With r²SCAN+SOC, we obtain for CaCu2Rh3 (P6/mmm) a magnetic anisotropy constant of -0.15 MJ/m³ and a magnetic anisotropy energy of -0.030 meV per magnetic atom.

Calculations on SrCu2GeSe4 (Ama2) with r2SCAN yield a rms displacement at 298 K (Sr, a) of 0.113 Å, a rms displacement at 298 K (Sr, b) of 0.109 Å, a rms displacement at 298 K (Sr, c) of 0.130 Å, a rms displacement at 298 K (Cu, a) of 0.119 Å, a rms displacement at 298 K (Cu, b) of 0.141 Å and a rms displacement at 298 K (Cu, c) of 0.125 Å.